Computed values

HSE06 on r²SCAN geometries gives a Zn atom (bonded to 3 O; 3.44 Å from the defect) at interstitial H (charge -1; as H on metal; nearest metals In at 1.8 Å, In at 2.1 Å, Ga at 3.3 Å, Zn at 3.4 Å and In at 3.6 Å) in amorphous In-Ga-Zn oxide (In:Ga:Zn = 2:2:1) (remark: such values missed their lab check; a learned potential made the glass; usually not the lowest form at this charge) a QCC C_Q for Zn-67 of 38.8 MHz. ωB97M-V//ωB97X-D3(BJ) gives the dissociative (e,2e) reaction of gas-phase VOCl leading to neutral VCl and the O⁺ ion (remark: not checked against measurements) a thermochemical threshold at 0 K of 20.09 eV. HSE gives near-interface H interstitial in the o-Hf0.5Zr0.5O2(100)/a-SiO2 stack (4.0 Å into the orthorhombic Hf0.5Zr0.5O2 from interface 2, bonded to 1 O at charge +1, bonded to 2 Hf + 1 Zr at charge -1) (remark: one site in one model; a metastable level; the H stays a proton, with its electrons on the stack's own atoms; this method missed its lab check) a position of the +1/0 level above the valence-band top of orthorhombic Hf0.5Zr0.5O2 of 4.96 eV, a transition level below conduction band of orthorhombic Hf0.5Zr0.5O2 (+1/0) of 0.61 eV, a +1/0 CTL referenced to the VBM of amorphous SiO2 of 5.35 eV, a CTL (+1/0) depth below the a-SiO2 CBM of 2.12 eV, a position of the 0/-1 level above the valence-band top of orthorhombic Hf0.5Zr0.5O2 of 2.95 eV and a transition level below conduction band of orthorhombic Hf0.5Zr0.5O2 (0/-1) of 2.62 eV. RPBE//rev-vdW-DF2 gives the formation of C2H6* and Zn* from Zn(C2H5)* and H* on Ir(111) an E_a relative to separately adsorbed reactants of 1.22 eV. r²SCAN predicts that an O atom (bonded to 2 Ga and 1 Zn; 3.54 Å from the defect) at an O vacancy (charge 0; the missing O was bonded to 2 Ga and 1 Zn; nearest metals Ga at 1.5 Å, Ga at 1.8 Å, Zn at 2.7 Å, Ga at 3.4 Å and Zn at 3.5 Å) in amorphous mixed oxide of indium, gallium and zinc in the atomic proportions 1:3:2 (remark: not checked against measurements; a learned potential made the glass; with the core hole its sign may differ) has an initial-state O 1s core-level binding energy shift relative to the O average in the defect-free film of -0.15 eV and an initial-state O 1s core-level binding energy shift relative to the same atom in the defect-free structure of 0.21 eV. scalar-relativistic PBE0 gives an isolated system of one neutral lithium atom and one neutral silicon atom (lowest electronic state found, head-on collision, by centre-of-mass energy) (remark: not checked against measurements) a minimum interatomic separation R_min in a collision at 1000 eV of 0.2049 Å and a minimum interatomic separation R_min in a collision at 3000 eV of 0.1073 Å. binary-encounter-Bethe (BEB) theory on Hartree-Fock orbitals with an ωB97M-V threshold predicts that gaseous ZnMe(tBu) (name: (tert-butyl)(methyl)zinc) (remark: not checked against measurements) has a total electron-impact ionization cross section Q_ion(10 eV) of 0.322 Å², a total electron-impact ionization cross section Q_ion(12 eV) of 0.788 Å², a total electron-impact ionization cross section Q_ion(15 eV) of 2.26 Å², a total electron-impact ionization cross section Q_ion(20 eV) of 5.94 Å², a total electron-impact ionization cross section Q_ion(30 eV) of 11.3 Å² and a total electron-impact ionization cross section Q_ion(50 eV) of 15.8 Å². r²SCAN predicts that an In atom (bonded to 5 O at 2.10 to 2.17 Å) in amorphous mixed oxide of indium, gallium and zinc in the atomic proportions 5:1:3 (defect-free, quenched sample 2) (remark: such values missed their lab check, which had only other elements; a learned potential made the glass) has an indium-115 quadrupolar coupling C_Q of 276 MHz and a quadrupolar asymmetry parameter η_Q of 0.28. scalar-relativistic r²SCAN predicts that an isolated system of one neutral calcium atom and one neutral tungsten atom (lowest electronic state found, classical scattering by the repulsive part of the potential, by centre-of-mass energy) (remark: not checked against measurements) has a momentum-transfer cross section at 100 eV of 4.20 Å², a momentum-transfer cross section at 300 eV of 2.63 Å², a momentum-transfer cross section at 1000 eV of 1.45 Å² and a momentum-transfer cross section at 3000 eV of 0.762 Å². RPBE gives the Au–vacancy pair moving on the Ti sublattice in alpha-Ti (path: the lowest for long-range travel within one plane) (remark: a rival form or path lies close; the same calculation in PBEsol missed its lab check) a ΔP_min, lowest principal value of the transition-state elastic dipole tensor less the orientational average of the ground-state one (P > 0 for expansion) of -2.9 eV, an intermediate principal value of the saddle-point elastic dipole tensor relative to the orientation-averaged ground state (positive = expansive) of -0.7 eV and a largest eigenvalue of ΔP_ij = P_ij(saddle) − ⟨P_ij(ground state)⟩ averaged over orientations (positive for lattice expansion) of 7.3 eV. ωB97M-V//ωB97X-D3(BJ) predicts that the gas-phase ion-pair formation e⁻ + TiCl(OMe) → TiCl⁺ + OCH3⁻ + e⁻ (remark: not checked against measurements; unsure, as CCSD(T) disagrees) has a thermochemical threshold at 0 K of 10.19 eV. RPBE//rev-vdW-DF2 predicts that an adlayer of MoCp on Mo(110) (1.75 nm² cell) (remark: not checked against measurements; at best metastable in rev-vdW-DF2; a forced packing, past saturation) has an average formation energy per adsorbate at a coverage of 4.6 nm⁻², relative to bulk Mo and gas-phase CH4 and H2 of 7.04 eV.